First-principles data

| Compound | Space group | Case | Method | Result |
|---|---|---|---|---|
| hexagonal InFeO3 | P63/mmc | - | DFT (PBE) | formation energy -1.35 eV/atom |
| rhombohedral CrF12K4Pt | R-3m | +1% (0001) biaxial strain | r2SCAN meta-GGA | largest spin moment on one atom 1.650 μB; energy relative to the unstrained cell 0.373 meV/atom; mean in-plane stress, positive in tension 0.352 GPa |